Calculated properties

We ran PBE+D3(BJ) on 3R-MoSSe ((0001) in-plane biaxial strain of -2%) and found that its lattice strain Δd/d_0 of the (0001) planes is 1.185 %.